crystal; case; method; remark; result
bare α-Al2O3(0001); "surface Al atom (bonded to 3 O, and to P of the adsorbate; 0.3 Å above the adsorbate-free surface's top heavy atom) beside intact adsorbed PH3, coverage 0.73 per nm²"; PBEsol ΔSCF on r2SCAN+rVV10 geometries; its lab check passed, but had no case like this; binding energy offset of the aluminum 2p3/2 photoemission peak from the substrate's own peak -0.11 eV
bare NiAl(110); "surface Al atom (bonded to 6 Ni and 4 Al, and to C of the adsorbate; level with the adsorbate-free surface's top heavy atom) beside reacted GaEt3 (split into C4H10Ga (on Al and Ni) and C2H5 (on Al and Ni)), coverage 1.08 per nm²"; RPBE ΔSCF on r2SCAN+rVV10 geometries; "its lab check passed, but had no case like this; other products may be lower"; binding energy offset of the aluminum 2p3/2 photoemission peak from the substrate's own peak 0.06 eV
pristine RuAl(110); "surface Al atom (bonded to 6 Ru and 3 Al, and to N of the adsorbate; 0.2 Å above the adsorbate-free surface's top heavy atom) beside intact adsorbed ZrCp(NMe2)3, surface concentration Γ = 1.00 nm⁻²"; r2SCAN ΔSCF on r2SCAN+rVV10 geometries; its lab check passed, but had no case like this; "binding energy offset of the aluminum 2p3/2 photoemission peak from the substrate's own peak 0.62 eV; initial-state contribution to the Al 2p3/2 core-level shift relative to the substrate peak 0.72 eV; ΔBE_final(Al 2p3/2) vs. substrate peak -0.10 eV"